At the DFT (PBEsol) level, AuSn (P63/mmc) (NiAs-type structure, in tension along [0001], other stresses relaxed) shows a true tensile stress (at 1% tensile strain) of 1.13 GPa, a true tensile stress (at 2.5% tensile strain) of 2.54 GPa, a true tensile stress (at 5% tensile strain) of 4.22 GPa, a true tensile stress (at 6.2% tensile strain) of 4.60 GPa, a true tensile stress (at 7.5% tensile strain) of 4.65 GPa and a true tensile stress (at 8.8% tensile strain) of 4.48 GPa.

At the PBEsol at r²SCAN's lattice level, Al on Si's site in 4H-SiC (P63mc) (4H polytype, charge -1, C3v symmetry) shows a mean distance from Al to 4 C neighbours (for the defect's Al) of 1.975 Å.

According to ωB97X-D3(BJ), the gas-phase protolysis RuHF4 + H2 → RuH2F3 + HF (remark: a species has a lower, rearranged form; a species is a high-lying doublet, not what would really form) has a Ru-H distance (new bond in the first product) of 1.53 Å, a Ru-H Mayer bond order (new bond in the first product) of 0.94 and a Hirshfeld charge on the Ru in the first product of 0.71 e.

At the PBEsol on rescaled r²SCAN geometries level, an unsupported 1.38-nm-thick nanosheet with (010) faces, made of palladium monosilicide (Pnma, #62) (8 atomic layers) shows a density of states at the Fermi level of 0.315 states/(eV atom).

According to r²SCAN+rVV10, a single B adatom on clean NiAl(110) has a distance to the nearest Ni atom (at its lowest site) of 1.85 Å, a height above the clean surface's outermost atom (at its lowest site) of 0.53 Å, a Bader charge (at its lowest site) of -1.28 e and a magnitude of its Hirshfeld spin moment (at its lowest site) of 0.00 μB.

At the r2SCAN meta-GGA level, an In atom (bonded to 6 O; 2.66 Å from the defect) at interstitial H (charge +1; as a hydroxyl; nearest metals Zn at 2.4 Å, Zn at 2.5 Å, In at 2.7 Å, In at 2.7 Å and Zn at 3.0 Å) in amorphous indium zinc oxide with an atomic In:Zn ratio of 1:2 (remark: not checked against measurements; a learned potential made the glass; without the cell's charged background, about 0.2 eV higher per unit of positive charge; with the core hole its sign may differ) shows an initial-state In 1s binding-energy shift (relative to its element's mean in the defect-free film) of -0.03 eV and an initial-state In 1s binding-energy shift (relative to the same atom without the defect) of 0.28 eV.

According to HSE06 hybrid DFT, nitrogen vacancy near the Al<sub>2</sub>SiO<sub>5</sub>/GaN(0001) interface (6.1 Å into the GaN from interface 2, the N face, (000-1), of GaN against Al2SiO5, at a site bonded to 4 Ga) (remark: one site in one model; one charge is only metastable; this method missed its lab check) has a transition level above valence band of GaN (+1/0) of 3.39 eV, a transition level below conduction band of GaN (+1/0) of -0.18 eV, a transition level above valence band of amorphous Al2SiO5 (+1/0) of 4.34 eV, a transition level below conduction band of amorphous Al2SiO5 (+1/0) of 1.38 eV, a transition level above valence band of GaN (+1/-1) of 3.30 eV and a transition level below conduction band of GaN (+1/-1) of -0.09 eV.

At the rev-vdW-DF2//r²SCAN+rVV10 level, the reaction H* + H* → H2(g) (recombinative desorption) at facing atoms of two dimer rows (Ge-H and Ge-H) on otherwise clean Ge(001)-2×1 (2.56 nm² cell) (remark: r2SCAN+rVV10 missed its lab check on barriers) shows an activation barrier of 1.49 eV and a reverse barrier (from the adsorbed products) of 1.06 eV.

At the LAK on r²SCAN geometries level, F-43m ZnTe with [N_Te] = 1.1×10²¹ cm⁻³ (6.25% of Te sites) (periodic array of neutral dopants, at the undoped r2SCAN+rVV10 lattice, no spin-orbit coupling) (remark: not checked against measurements) shows a Fermi level below the valence band edge (undoped host with as many holes in rigid bands) of 0.252 eV and a density of states at the Fermi level (undoped host with as many holes in rigid bands) of 7e+21 per eV per cm³.

At the rev-vdW-DF2 level, AlH2(Me-amd) adsorbed on Al-terminated Ni2Al3(10-11) (Me-amd: N,N'-dimethylacetamidinate) (remark: this method missed its lab check) shows an adsorption energy (negative if bound) of -2.91 eV and a formation energy (against Al(s), CH4(g), NH3(g) and H2(g)) of 1.19 eV.

According to rev-vdW-DF2, diffusion of H toward the bulk at the Si/Ti-terminated TiSi(210) surface (axes b < c < a, 1.0 H atoms/nm², from its most stable site on the surface to that up to 2.15 Å deep) (remark: not checked against measurements) has an overall barrier (without zero-point energy) of 0.49 eV, a zero-point correction to the barrier of 0.01 eV and a rate prefactor (300 °C) of 8.9e+12 s⁻¹.

At the RPBE on r²SCAN geometries level, a gallium interstitial (Ga<sub>i</sub>) in iridium oxide (P4<sub>2</sub>/mnm, #136) (remark: not checked against measurements) shows a solution energy (against bulk Ga) of 2.25 eV.

According to ωB97X-D3(BJ), an intermediate in the gas-phase ligand metathesis TaHCl<sub>4</sub> + BH<sub>3</sub> → TaH<sub>2</sub>Cl<sub>3</sub> + BH<sub>2</sub>Cl (singlet, with both the old and the new bonds) has a Ta-Cl distance (bond that the reaction breaks) of 2.68 Å, a Ta-Cl Mayer bond order (bond that the reaction breaks) of 0.39, a B-H distance (bond that the reaction breaks) of 1.27 Å, a B-H Mayer bond order (bond that the reaction breaks) of 0.61, a Ta-H distance (bond that the reaction forms) of 1.99 Å and a Ta-H Mayer bond order (bond that the reaction forms) of 0.33.

At the rev-vdW-DF2 level, the reaction Si3H8* → SiH3SiHSiH3* + H* on Si-terminated IrSi(011) (axes b < a < c) precovered with 8.9 Cl per nm² (1.57 nm² cell) (remark: this method missed its lab check on clean surfaces' barriers; it binds differently on the clean surface; the clean surface's value is doubtful) shows an energy of the transition state less that on the clean surface, both relative to the gas of 0.85 eV.

According to r2SCAN meta-GGA, a missing Si atom close to the SiO<sub>2</sub>/Si(111) heterointerface (1.5 Å into the Si from interface 2, at a site bonded to 4 Si, Fermi level at the VBM of Si, against Si) (remark: one site in one model; the defect moves or rebonds away from this site; not checked against measurements) has a formation energy (charge +2) of 4.28 eV and a formation energy (charge +1) of 3.59 eV.

According to HSE06 ΔSCF on r²SCAN+rVV10 geometries, a Ga atom (in CH3Ga; bonded to C, and to 2 N and Ga of the surface) of reacted GaMe3 (split into CH3Ga (on Ga and N) and 2 × CH3 (on Ga)) on pristine GaN (10-10) facet (coverage 1.01 per nm²) (remark: its lab check passed, but had no case like this; other products may be lower) has a core-level Ga 2p3/2 binding-energy shift (relative to the substrate's own line) of 1.64 eV.

At the DD-PBE0 on HSE06 geometries level, substitutional rhenium on the silicon site (Re<sub>Si</sub>) in low quartz (silica) (charge +1, spin 1, about C2 symmetry, nucleus: Si with 4 O at 1.60 to 1.66 Å, 3.21 Å from the atom with the most spin, mean of 2 alike) (remark: the isotropic part lacks core polarization) shows an isotropic ²⁹Si hyperfine coupling a of -9.35 MHz and an axial ²⁹Si hyperfine coupling b (A∥ = a + 2b) of -1.19 MHz.

At the r2SCAN meta-GGA level, an O atom (bonded to 2 Ga and 1 Zn; to 2 Ga and 2 Zn without the defect; 2.41 Å from the defect) at an O vacancy holding one H (charge -1; as H on metal; the missing O was bonded to 1 Ga and 3 Zn; nearest metals Zn at 1.9 Å, Zn at 2.0 Å, Ga at 2.1 Å, Zn at 2.7 Å and Ga at 2.8 Å) in amorphous oxide with a metal composition of In:Ga:Zn = 1:3:6 (remark: not checked against measurements; a learned potential made the glass; metals trap two of the electrons, and in HSE06 such forms are almost never as stable as charge +1; without the cell's charged background, about 0.2 eV higher per unit of positive charge; with the core hole its sign may differ) shows an initial-state O 1s binding-energy shift (relative to its element's mean in the defect-free film) of -0.04 eV and an initial-state O 1s binding-energy shift (relative to the same atom without the defect) of 0.01 eV.

At the r²SCAN+rVV10 level, H-covered Nb(110) at a coverage of 13.0 H atoms/nm², starting from the clean surface (0.92 nm² cell) shows a mean Bader charge (added H bonded to 3 Nb) of -0.58 e and a mean H-Nb bond length (added H bonded to 3 Nb) of 2.028 Å.

According to r²SCAN+rVV10, a surface Hf atom (bonded to 4 F and 4 O; 2.2 Å below the adsorbate-free surface's top heavy atom) beside intact adsorbed H2O on fluorinated monoclinic HfO2(-111), with 18.3 F per nm² (coverage 0.76 per nm²) (remark: the surface is metastable, as it has a lower form; a bond of the surface opens) has a shortest bond length Hf-F of 1.94 Å, a longest bond length Hf-F of 2.21 Å, a shortest bond length Hf-O of 2.09 Å and a longest bond length Hf-O of 2.38 Å.

At the r2SCAN meta-GGA level, an O atom (bonded to 2 Ga and 1 Zn; 3.55 Å from the defect) at interstitial H (charge +1; as a hydroxyl; nearest metals Zn at 2.3 Å, Zn at 2.4 Å, Zn at 2.4 Å, Zn at 2.6 Å and Ga at 3.6 Å) in amorphous gallium zinc oxide with an atomic Ga:Zn ratio of 1:1 (remark: not checked against measurements; a learned potential made the glass; without the cell's charged background, about 0.2 eV higher per unit of positive charge; with the core hole its sign may differ) shows an initial-state O 1s binding-energy shift (relative to its element's mean in the defect-free film) of 0.05 eV and an initial-state O 1s binding-energy shift (relative to the same atom without the defect) of -0.10 eV.

At the G0W0 from r²SCAN + r²SCAN relaxation energies level, substitutional iridium on the gallium site (Ir<sub>Ga</sub>) in zinc blende gallium phosphide (F-43m, #216) (remark: spin-orbit coupling matters here, and is left out; less sure for a partly filled d or f shell; a charge may not be stable; not converged with the cell's size; not checked against measurements) shows a transition level above valence band (+2/+1) of 0.20 eV.

At the HSE06 on r²SCAN geometries level, an O atom (bonded to 2 In and 1 Ga; 2.92 Å from the defect) at an O vacancy (charge 0; the missing O was bonded to 1 In and 2 Ga; nearest metals In at 1.6 Å, Ga at 1.8 Å, Ga at 2.1 Å, In at 2.9 Å and In at 3.6 Å) in amorphous oxide with a metal composition of In:Ga:Zn = 2:3:1 (remark: such values missed their lab check; a learned potential made the glass) shows a quadrupole coupling C_Q of ¹⁷O of -4.79 MHz.

At the HSE06 hybrid DFT level, V_N + H near the HfO<sub>2</sub>/GaN(0001) interface (1.5 Å into the GaN from interface 1, the Ga face, (0001), of GaN against HfO2) (remark: one site in one model; a metastable level; the passivant doesn't stay bonded at the defect; includes a wider rearrangement of the stack; its depth differs with its charge; this method missed its lab check) shows a transition level above valence band of GaN (+4/+3) of 3.09 eV and a transition level above valence band of GaN (+3/+2) of 1.23 eV.